According to HSE06, ScPdNi$_{4}$ (space group F$\bar{4}$3m, no. 216) (+3% uniaxial strain along [110]) has a calculated band gap of 0.0 eV. At the HSE06 level, Ti2PtAuIn2 (space group P-6m2) shows a calculated band gap of 0.0 eV. At the PBEsol level, TiNb$_{2}$ (space group I4/mmm, no. 139) shows a calculated band gap of 0.0 eV. According to DD-r²SCANH, gamma-CuBr (space group F$\bar{4}$3m, no. 216) (at 2 GPa) (remark: doubtful: differences from other cells or methods may come from unequal k-meshes, smearings or other settings) has a calculated band gap of 2.0 eV. When CuBr (zinc blende, F-43m) at ambient pressure is measured, the band gap is 3.07 eV (0 K, direct).